DFT results

Formula  Space group  System  Functional  Remark  Result
NaLi3O4  P-1  P-1 order with 56% unlike pairs  DFT (LDA)  doubtful: it includes the strain energy of another functional's geometry  formation enthalpy -1.6 eV per atom
MoSe$_8$Sn$_2$W  P3m1, no. 156  +6.75% shear deformation between [0001] and [1$\bar{1}$00]  rev-vdW-DF2  -  calculated energy band gap 0.0 eV
Cd$_2$Cs$_2$Cu$_2$SSe$_3$  Cm, no. 8  -  hybrid DFT (HSE06)  -  atomic volume 30 Å³ per atom
InYZn  P$\bar{6}$2m, no. 189  -  AM05  doubtful: it includes the strain energy of another functional's geometry  formation enthalpy -0.4 eV per atom